Calculated properties

[r²SCAN] NbMoNi14 (space group P4/mmm): density of electronic states g(E) within roughly 0.4 eV on either side of the Fermi level = 0.994 states/eV per atom, spin polarization near E_F = -51.72 %, highest spin moment of any atom = 0.780 μ_B
[PBEsol+D3(BJ)] BiSb3Se4Te2, bromine substitutional on tellurium (next to 1 Bi and 5 Sb) in a sheet, site fraction 1/4 (remark: doubtful): net magnetic moment of the simulation cell (spin only) = 0.306 μ_B, highest spin moment of any atom = 0.018 μ_B
[PET-OMat-S (machine-learned potential)] tetragonal AlPt3 (space group P4/mbm), chromium substitutional on platinum (site 1 of 3), site fraction 1/24: substitution energy E_sub = 0.42 eV
[r2SCAN+D4] Be2Mg4Te3Se2S (space group Cm): electron effective mass m* = 0.29 mₑ
[PBEsol+DMFT] MgFeRhPt (space group F-43m): maximum PM-phase persistent d-shell moment = 2.953 μ_B, largest instantaneous d-electron local moment = 3.072 μ_B
[HISS] Mg2CdZnTe4 (space group I-42m), neutral Zn vacancy, 32-atom cell (remark: doubtful: the k-mesh, or the interpolation on it, may be too coarse): theoretical largest energy gap near the Fermi level = 1.964 eV, net magnetic moment of the simulation cell (spin only) = 2 μ_B, highest spin moment of any atom = 0.318 μ_B
[rev-vdW-DF2] VHf4C5, (001)-oriented film, ≈11-Å-thick layer, film plane {100} in the underlying cubic frame, outermost C exchanged for Si: theoretical energy gap = 0.00 eV
[HISS] Cd2SSe (space group Pmmn), (010) facet, 11.0 Å thick layer: E_vac − E_CBM = 4.55 eV
[r2SCAN+SOC] Ga4Zn3AuY2 (space group C222), cadmium substitutional on gallium (site 1 of 3), site fraction 1/12 (remark: doubtful: it includes the strain energy of another functional's geometry): substitution energy E_sub = 0.39 eV
[revTPSS] CrCsTe2 (space group R3m): highest spin moment of any atom = 3.223 μ_B
[GGA-PBEsol] Zr4In2N (space group I41/amd), (110) surface, 7.8 Å film: theoretical energy gap = 0.00 eV
[GGA-PBEsol] MnFe4 (space group Fmmm), (010) surface, 5.9 Å film (remark: doubtful): γ_surf = 3.03 J m⁻²
[HSE12s] TaSe2H (space group R3m), isolated sheet, 3 monolayers: theoretical lowest direct band-gap energy E_dir = 2.843 eV
[GGA-PBEsol] PdTa (space group P4/nmm), sodium substitutional on tantalum, site fraction 1/16: substitution energy E_sub = 2.28 eV
[r²SCAN] TaSi2C3 (space group Cmc21), (110) facet, 14.8 Å thick layer: ⟨d_NN⟩ = 1.884 Å, slab thickness between the outermost nuclei = 13.24 Å, smallest interatomic separation = 1.792 Å
[MACE-MPA-0 (machine-learned potential)] PbCdZn6Se8 (space group P-42m), neutral Li interstitial, 32-atom cell, from the pure elements: formation energy E_f = -0.64 eV
[optB86b-vdW] ScZrNi2 (space group Fm-3m), (110) surface, 6.7 Å film: theoretical energy gap = 0.00 eV
[MACE-MPA-0 (machine-learned potential)] TiNi6Si3Ge (space group Amm2): Voigt–Reuss–Hill shear modulus = 64.14 GPa, Hill-averaged Young's modulus = 170.3 GPa, highest Γ-point phonon frequency of the simulation cell = 390.1 cm-1, formation energy referenced to the P-6m2 phases of Ni6TiGe4 and Ni6TiSi4 = -9.693 meV/atom, isotropic Poisson ratio (VRH) = 0.328, longitudinal sound velocity v_l (polycrystalline) = 6.044 km/s
[LDA] NiI3 (space group R-3), isolated sheet, 2 monolayers: spin polarization near E_F = 74.34 %, highest spin moment of any atom = 0.696 μ_B
[r²SCAN] Y6CoBiSb (space group P-6): theoretical density = 6.220 g cm⁻³, ⟨d_NN⟩ = 3.059 Å, unit-cell edge length a = 8.313 Å, c-axis lattice parameter = 4.118 Å, average distance d_avg from Bi to the 9 nearest atoms = 3.299 Å, average distance d_avg from Sb to the 9 nearest atoms = 3.245 Å
[HSE06] tungsten dinitride (WN2) (space group P6422), (10-11) facet, 15.8 Å thick layer: E_vac − E_CBM = 4.75 eV
[HSE06] ZrHf3O (space group Pm-3m), nitrogen substitutional on oxygen, 25% N doping: density of electronic states g(E) within roughly 0.4 eV on either side of the Fermi level = 0.572 states/eV per atom
[HSE06] Zr3Hf2YN6 (space group C2/m) (remark: doubtful: it includes the strain energy of another functional's geometry): enthalpy of formation = -1.82 eV atom⁻¹
[LDA] germanium(IV) sulfide (GeS2) (space group P42/nmc), copper substitutional on germanium, site fraction 1/8 (remark: doubtful): net magnetic moment of the simulation cell (spin only) = 0.000 μ_B, highest spin moment of any atom = 0.000 μ_B